First-principles data

Task: estimate the r2SCAN+rVV10 result for C₄H₁₀CuN₂O₄ (space group C2/m, No. 12).
Answer: stiffness matrix element C46 1.7 GPa

Task: estimate the r2SCAN+rVV10 result for Ba2Te2S5 (space group P-1).
Answer: stiffness matrix element C44 12.5 GPa, stiffness matrix element C55 7.7 GPa, stiffness matrix element C66 20.8 GPa, stiffness matrix element C14 4.7 GPa, stiffness matrix element C15 7.4 GPa and stiffness matrix element C16 -5.0 GPa

Task: estimate the DFT-r2SCAN result for NaBiO₂ (space group C2/c, No. 15).
Answer: stiffness matrix element C46 6.0 GPa

Task: estimate the r2SCAN+U result for La₄FeGa₃O₁₂ (space group P1̄, No. 2).
Answer: stiffness matrix element C44 83.0 GPa, stiffness matrix element C55 83.1 GPa, stiffness matrix element C66 84.6 GPa, stiffness matrix element C14 -3.2 GPa, stiffness matrix element C15 -10.3 GPa and stiffness matrix element C16 26.9 GPa